LDA run on Nb2S3O (Pm) (remark: doubtful: it includes the strain energy of another functional's geometry) finished: enthalpy of mixing ΔH_mix from the R3m end members NbO2 and NbS2 = 16.62 meV/atom